Calculated properties

1. Si-Si bond of SiF2-Si on an edge of an H-terminated ten-atom silicon cluster (a (100) surface model), oxidized by H2O2 in the presence of NH3 in water, 3 additional explicit water molecules, 1 M preassociated etchant, stepwise oxidation: PBE0-D3(BJ)/SMD//B3LYP-D4 (remark: this method missed its lab check) G_rel of the reactant complex (RC) at 25 °C, with the infinitely separated reactants set to zero 40.3 kJ/mol, first transition-state Gibbs energy referenced to infinitely separated reactants (silicon–oxygen bond formation and 2 hydrogen transfers, 25 °C) 31.5 kJ/mol, ΔG(INT) vs. separated reactants (adduct, 25 °C) -2.0 kJ/mol, ΔG(TS2) vs. separated reactants (Si–O forming, Si–Si and O–O breaking, 25 °C) 0.3 kJ/mol, free energy of the product complex with respect to the isolated reactants at 25 °C -507.0 kJ/mol
2. orthorhombic Hf0.5Zr0.5O2(100) film on an amorphous Al2O3 substrate, O atom (bonded to 3 Al at 1.78 to 1.83 Å; 2.6 Å from the defect's centre; 2.3 Å into the amorphous Al2O3 from the interface) at an O vacancy (charge 0; at the interface) in a stack: HSE06 ΔSCF (remark: atoms' shifts narrowly missed their lab check; one small model of the interface; the alloy is an ordered stand-in; includes this model's interface dipole) O 1s CLS referenced to the mean line inside the orthorhombic Hf0.5Zr0.5O2 without the defect 0.52 eV
3. amorphous Ga-Zn oxide (Ga:Zn = 2:1), Ga atom (bonded to 4 O; 3.05 Å from the defect) at interstitial H (charge +1; as a hydroxyl; nearest metals Ga at 2.3 Å, Zn at 2.6 Å, Zn at 2.6 Å, Ga at 3.1 Å and Zn at 3.1 Å): LAK on r2SCAN geometries (remark: such values missed their lab check; a learned potential made the glass) NQCC C_Q for Ga-71 12.1 MHz
4. IrAl (space group Pm-3m, cubic), argon interstitial (Ar_{i}), energetically preferred site, Ar with 4 Al and 2 Ir neighbors: DFT (r2SCAN) (remark: the real crystal is probably full of vacancies, unlike this ideal one) lowest of the three local vibrational mode energies of Ar (host atoms fixed) 39 meV, intermediate ħω of the three localized Ar modes in a rigid host lattice 40 meV, highest Ar vibrational frequency ħω in the rigid-lattice approximation 47 meV
5. Si(100)-(2×1), with one OH and one H on each dimer, and every OH on the same side of the row, C atom (in C11H24N3Zr; bonded to 3 H and N; C-N 1.45 Å; one of 2 alike) of reacted ZrCp(NMe2)3 (turned into C11H24N3Zr (with H from the slab, on O)), coverage 0.85 per nm²: HSE06 ΔSCF on r2SCAN+rVV10 geometries (remark: not checked against measurements; the surface is metastable, as it has a lower form; other products may be lower) C 1s BE shift vs. C bonded to 3 H and N in ZrCp(NMe2)3(g) -1.45 eV
6. dissociation of adsorbed CoF2 into adsorbed CoF and F on the Co/Si-terminated CoSi2(110) surface: r2SCAN+rVV10//rev-vdW-DF2 (remark: this method puts whole depositions too far uphill) ΔE_r (each adsorbed species calculated separately) -1.08 eV
7. ZnEt2 adsorbed on hydroxylated α-Al2O3(0001), with 5.1 terminal OH and 5.1 bridging OH per nm², coverage 0.73 per nm², intact: HSE06-D3//r2SCAN+rVV10 (remark: not checked against measurements) adsorption energy, defined as E(adsorbate/surface) − E(surface) − E(free adsorbate) -0.74 eV
8. a-In-Ga-O (cation ratio In:Ga = 1:1), In atom (bonded to 5 O; to 6 O without the defect; 2.64 Å from the defect) at an O vacancy holding one H (charge +1; as H on metal; the missing O was bonded to 3 In and 1 Ga; nearest metals Ga at 1.9 Å, In at 2.3 Å, In at 2.6 Å, In at 2.7 Å and Ga at 3.6 Å): HSE06 on r2SCAN geometries (remark: such values missed their lab check, which had only other elements; a learned potential made the glass) C_Q (e²qQ/h) of ¹¹⁵In 208 MHz
9. step CH3CH2OH* → CH3CHOH* + H* on DMBD-precovered Ru(0001) (1.3 DMBD/nm²), 1.59 nm² cell, dmbd: 2,3-dimethylbutadiene: rev-vdW-DF2 (remark: not checked against measurements) ΔE_r (each adsorbed species calculated separately) -0.15 eV
10. bare CoO(100), reaction Co* + NbCl5(g) → [1 Nb in Co's place, with 3 Cl adsorbed]* + CoCl2(g) at a top Co atom (originally bonded to 5 O), 1.42 nm² cell: HSE06-D3(BJ)//r2SCAN+rVV10 (remark: not checked against measurements) reaction energy for the conversion step -2.58 eV
11. amorphous mixed oxide of indium, gallium and zinc in the atomic proportions 2:1:2, Zn atom (bonded to 4 O; 3.78 Å from the defect) at an O vacancy holding one H (charge -1; as H on metal; the missing O was bonded to 2 In and 1 Ga; nearest metals Ga at 1.6 Å, In at 1.6 Å, In at 2.8 Å, Ga at 3.2 Å and Zn at 3.5 Å): HSE06 on r2SCAN geometries (remark: such values missed their lab check; a learned potential made the glass; it may ionize in a larger cell; metals trap two of the electrons, and in HSE06 such forms are almost never as stable as charge +1) ⁶⁷Zn quadrupole coupling constant (C_Q) -20.2 MHz
12. Si0.5Ge0.5(100) p(2×2) buckled-dimer surface with 13.1 H atoms nm⁻² adsorbed on the initially clean surface, 1.23 nm² surface cell: r2SCAN+rVV10 (remark: a rebuilt layer, which a real surface needn't reach; one random arrangement of the alloy) Q_Bader (mean, before modification) of surface Ge that ends up bonded to 1 added H 0.00 e, mean Bader charge of surface Ge bonded to 1 added H, after modification 0.04 e, mean length of the intact back bonds to Ge, Si before the modification (surface Ge bonded to 1 H of the added atoms) 2.477 Å, mean length of the intact back bonds to Ge, Si after the modification (surface Ge bonded to 1 H of the added atoms) 2.404 Å
13. gaseous ScH(OiPr)2, name: hydridodiisopropoxoscandium: G0W0@ωB97X-D3(BJ)//ωB97X-D3(BJ) (remark: not checked against measurements) electron binding energy of occupied level 1, numbered downward from the highest with degenerate levels taken together 9.3 eV, electron binding energy of occupied level 2, numbered downward from the highest with degenerate levels taken together 10.3 eV, electron binding energy of occupied level 3, numbered downward from the highest with degenerate levels taken together 10.5 eV, electron binding energy of occupied level 4, numbered downward from the highest with degenerate levels taken together 12.9 eV, electron binding energy of occupied level 5, numbered downward from the highest with degenerate levels taken together 13.1 eV, electron binding energy of occupied level 6, numbered downward from the highest with degenerate levels taken together 13.5 eV
14. polar orthorhombic (Pca21) ZrO2 with Y on 6.25% of the cation sites and V on 6.25% of the cation sites, zero stress, single Zr28Y2V2O64 SQS, homogeneous polarization switching via the tetragonal phase: r2SCAN+rVV10 cell volume per cation at the saddle point 34.31 Å3, calculated bandgap energy (at the transition state) 2.42 eV
15. a-Ga-Zn-O (cation ratio Ga:Zn = 1:2), O atom (bonded to 4 Zn; 2.87 Å from the defect) at an O vacancy (charge 0; the missing O was bonded to 4 Zn; nearest metals Zn at 1.4 Å, Zn at 1.4 Å, Zn at 1.7 Å, Zn at 3.1 Å and Zn at 3.4 Å): DFT (r2SCAN) (remark: such values missed their lab check; a learned potential made the glass) ¹⁷O C_Q 1.97 MHz, electric field gradient asymmetry parameter 0.40
16. polar orthorhombic (Pca21) HfO2 with Ca on 3.12% of the cation sites and Mo on 3.12% of the cation sites, stress-free, one quasi-random Hf30CaMoO64 cell: DFT (r2SCAN) (remark: not checked against measurements) calculated bandgap energy (counting any defect levels) 2.05 eV
17. Ga2O3 in the amorphous phase, Ga atom (neighbours O at 1.82, 1.85 and 1.93 Å; nearest metal Ga at 2.61 Å; 3.27 Å from the defect) with the most spin in its sphere at an O vacancy holding one H (charge 0; as H on metal; the missing O was bonded to 3 Ga; nearest metals Ga at 1.5 Å, Ga at 2.0 Å, Ga at 3.0 Å, Ga at 3.2 Å and Ga at 3.3 Å): HSE06 on r2SCAN geometries (remark: a learned potential made the glass; this form is never the stable one in HSE06) s-projected atomic spin population (PAW sphere) 0.107 electrons, p-orbital spin population in the atom's PAW sphere 0.102 electrons, spin-up minus spin-down d occupation in the atom's PAW sphere 0.016 electrons
18. O interstitial near the amorphous La2O3/amorphous SiO2 interface, 4.8 Å into amorphous SiO2 from interface 2, bonded to 1 O + 1 Si at charge 0 and to 2 Si at charge -2: hybrid DFT (HSE06) (remark: one site in one model; the defect moves or rebonds away from this site; its depth differs with its charge) integrated spin density in charge state -2 0.00 μB, shortest bond distance from the O atom, to a neighbouring Si, charge state -2 1.607 Å, intrinsic atomic orbital (IAO) partial charge of O in charge state -2 -0.94 e
19. monoclinic hafnium oxide (space group P21/c, monoclinic), tellurium at the oxygen position (Te_{O}), charge +2, on the O site with 3 Hf at 2.04 to 2.14 Å, atom: Hf with 6 O at 2.02 to 2.44 Å and 1 Te at 2.60 Å, 2.5 Å from the defect: PBEsol ΔSCF on r2SCAN geometries (remark: such values missed their lab check, which had only other elements; the frozen core may make Hf's shifts 10 to 20% too large; less sure, as charge may have moved towards the hole) Hf 4f binding energy shift with respect to the pristine bulk 0.06 eV
20. Mo at the Σ3 (111)[1-10] symmetric tilt grain boundary in fcc Ir, one solute atom per 0.77 nm²: DFT (r2SCAN) (remark: this method missed its lab check) lowest segregation energy, referenced to a substitutional site in bulk Ir (negative values favour segregation) -0.08 eV
21. hexagonal lanthanum oxide (space group P-3m1, trigonal), vacancy-nitrogen pair (V_{La}–N_{O}), charge +1, at a 4-fold site of O, C1 symmetry, local vibrational mode: the 2nd highest of 3, an asymmetric O-N-O stretch: DFT (r2SCAN) (remark: its lab check passed, but had no case like this) ν_harm 827 cm-1, harmonic wavenumber after ¹⁴N → ¹⁵N isotopic substitution at the defect N atom 811 cm-1
22. clean Mo(110) surface, band of the C-H stretch of CH3 bonded to three Mo (the 3rd highest in wavenumber of 3 such; one mode per cell) at the reacting site after the step InMe3 → InMe2* + Me*, cell area 1.1 nm²: r2SCAN+rVV10 (remark: not checked against measurements; the product may have lower forms) integrated IR absorption intensity per cell, polarised along the surface normal 1.0 km/mol
23. palladium monosilicide (space group Pnma, orthorhombic), free-standing [010] nanowire (d = 0.47 nm), longitudinal transport at 300 K, one 4-atom Pd2Si2 unit per period: PBEsol on rescaled r2SCAN geometries (remark: not checked against measurements; gapped, so only thermal carriers conduct and the value is very unsure) G_ball 0.221 G₀, ballistic conductance per unit area 0.101 ×10¹⁵ S/m², per-area ballistic conductance ratio (G/A)/(G/A)_bulk 0.202, relative conductivity σ/σ_bulk (constant-τ approximation, same τ for both) 0.134
24. amorphous mixed oxide of indium, gallium and zinc in the atomic proportions 2:1:1, O atom (bonded to 3 In and 1 Ga; 3.38 Å from the defect) at an O vacancy holding one H (charge -1; as H on metal; the missing O was bonded to 1 In, 1 Ga and 1 Zn; nearest metals Zn at 1.5 Å, Ga at 1.8 Å, In at 2.0 Å, Ga at 2.7 Å and Zn at 3.5 Å): DFT (r2SCAN) (remark: such values missed their lab check; a learned potential made the glass; the structure isn't a minimum in HSE06; it may ionize in a larger cell; metals trap two of the electrons, and in HSE06 such forms are almost never as stable as charge +1) ¹⁷O C_Q -2.38 MHz, electric field gradient asymmetry parameter 0.43
25. amorphous W64B20N16 with one W atom replaced by Re, average over sites: DFT (r2SCAN) (remark: not checked against measurements; a learned potential made the glass; sites were chosen for an easy hop of the host's atom) binding energy to a neighboring W vacancy (positive = attractive) -0.26 eV, vacancy-mediated migration barrier into an adjacent W vacancy 0.81 eV, E_a(vacancy hop) − E_a(W self-hop), from barrier difference minus vacancy binding 0.19 eV
26. substitutional N_O in an a-HfO2/a-SiO2 stack between TiN(001) electrodes with an O excess of 1.7 nm⁻², 5.0 Å from the electrode's outer plane at interface 1 (with the amorphous HfO2), in the amorphous HfO2, at a site bonded to 4 Hf, 8.6×10¹³ per cm²: LAK (remark: one site in one model; not checked against measurements) E_f at the electrode's E_F (N2 and O2 molecule references) 2.35 eV
27. zircon-type hafnium silicate, copper at the hafnium position (Cu_{Hf}), charge -2, spin 1/2, about C2v symmetry, nucleus: Cu with 4 O at 2.06 to 2.11 Å, part of the defect and with the most spin: hybrid DFT (HSE06) (remark: transition-metal guests' couplings missed their lab check; the orbital term is left out, and may be large) ⁶³Cu anisotropic hyperfine constant b (A∥ = a + 2b) -308 MHz
28. CH3C(CH2)CH3 adsorbed on Al-terminated θ-CuAl2(001) precovered with 2.7 (Cp) per nm², surface cell area 1.83 nm²: optB88-vdW//rev-vdW-DF2 (remark: the same calculation in rev-vdW-DF2 missed its lab check on clean surfaces) energy of adsorption (negative = exothermic) -0.66 eV
29. amorphous mixed oxide of indium, gallium and zinc in the atomic proportions 4:1:1, O atom (neighbours In at 2.23 Å (which has 6 O), In at 2.23 Å (6 O), In at 2.23 Å (6 O)), no defects, quench #7, broadening = 1 eV, energy calibrated to expt. ZnO peak: LAK with a full core hole on r2SCAN geometries (remark: not checked against measurements; a learned potential made the glass) O K-edge XANES peak height (absolute cross section, peak 1 of 3) 0.93 Mb, cross section at the 2nd of 3 maxima in the O K-edge NEXAFS 0.82 Mb, peak absorption cross section σ_peak at the oxygen K edge (3rd peak out of 3) 0.66 Mb
30. wurtzite gallium nitride (space group P63mc, hexagonal), silver at the gallium position (Ag_{Ga}), charge -1, spin 1/2, about C3v symmetry, nucleus: Ga with 4 N at 1.92 to 1.96 Å, 1.92 Å from the atom with the most spin, mean of 3 alike: PBEsol on HSE06 geometries C_Q(⁶⁹Ga) 8.78 MHz, Voronoi atomic spin population ρ 0.001 electrons
31. sinoite (disilicon dinitride oxide), oxygen antisite on the nitrogen site (O_{N}), net magnetization 0 μB (q = +1), 1 μB (q = 0): HISS (remark: one charge is never the lowest (negative U); one vibration describes it poorly; such values missed their lab check) Huang–Rhys factor in charge state +1, starting from the geometry of charge state 0 50, accepting-mode phonon energy ħΩ for charge state +1, along the +1/0 configuration coordinate 60 meV, accepting-mode phonon energy ħΩ for charge state 0, along the +1/0 configuration coordinate 46 meV, FWHM at 0 K of the luminescence from hole capture by a centre of charge 0 0.65 eV
32. a single B adatom on Cu(110): r2SCAN+rVV10 d_TS(ad–Cu), shortest, lowest-barrier hop 1.95 Å, adatom height at the transition state of the easiest hop, relative to the clean surface's outermost atom 0.41 Å, atoms-in-molecules (AIM) charge at the saddle point of the minimum-barrier hop -0.17 e, adatom local spin magnetic moment, magnitude, by Hirshfeld analysis at the saddle of the minimum-barrier hop 0.00 μB